First-principles data

| Compound | Symmetry | Case | Theory | Calculated band gap [eV] |
|---|---|---|---|---|
| MgInSnSb | P4mm | under uniaxial strain of -0.75% in the [001] direction | DFT-PBEsol | 0.00 |